Ba2CuRuO6 (P4/mmm) was studied in r2SCAN meta-GGA, where its formation enthalpy equals -1.8 eV atom⁻¹.
Ag$_2$RbI$_3$ (Pnma) was studied in r2SCAN+rVV10, where its formation enthalpy equals -0.8 eV atom⁻¹.
Within r2SCAN+U, Cr$_3$Tl$_2$O$_{12}$ (R-3) is found to have a formation enthalpy of -1.4 eV atom⁻¹.
Zr$_2$Ba$_3$S$_7$ (P2$_1$/m) was studied in r2SCAN+rVV10, where its formation enthalpy equals -2.2 eV atom⁻¹.
NaNbTe2 (P63/mmc) was studied in r2SCAN meta-GGA, where its formation enthalpy equals -0.8 eV atom⁻¹.
UGdLaO$_6$ (P-3m1) was studied in r2SCAN meta-GGA, where its formation enthalpy equals -3.7 eV atom⁻¹.
anhydrite (calcium sulphate) (Cmcm) was studied in HSEsol, where its formation enthalpy equals -2.4 eV atom⁻¹. In experiments on it, the formation enthalpy is -1434.5 kJ/mol (298 K, anhydrous).
Zr$_2$CoN$_2$Se$_2$ (R-3m) was studied in r2SCAN meta-GGA, where its formation enthalpy equals -1.4 eV atom⁻¹.
Within r2SCAN+rVV10, Mg3Si2Te6 (P-31c) is found to have a formation enthalpy of -0.6 eV atom⁻¹.
In$_3$Rh (P4$_2$/mnm) was studied in r2SCAN meta-GGA, where its formation enthalpy equals -0.4 eV atom⁻¹.
Within HSEsol, BeAl$_2$O$_4$ (beryllium aluminum oxide) (Fd-3m) is found to have a formation enthalpy of -3.1 eV atom⁻¹. As measured, BeAl2O4 (Pnma) has a formation enthalpy of -2301 kJ/mol (298 K).
HgZn3S4 (Pmn21) was studied in r2SCAN meta-GGA, where its formation enthalpy equals -0.8 eV atom⁻¹.
Within r2SCAN meta-GGA, NbTa$_3$Li$_4$O$_{12}$ (R3) is found to have a formation enthalpy of -2.9 eV atom⁻¹.
K$_2$S$_2$O$_7$ (potassium disulfate) (C2/c) was studied in r2SCAN meta-GGA, where its formation enthalpy equals -1.8 eV atom⁻¹. When K2S2O7 (C2/c) is measured, the formation enthalpy is -1986.6 kJ/mol (298 K).
Within r2SCAN+rVV10, ZnCd$_2$MgTe$_4$ (I-42m) is found to have a formation enthalpy of -0.6 eV atom⁻¹.
Zr$_2$MgN$_3$ (P-3m1) was studied in r2SCAN meta-GGA, where its formation enthalpy equals -1.7 eV atom⁻¹.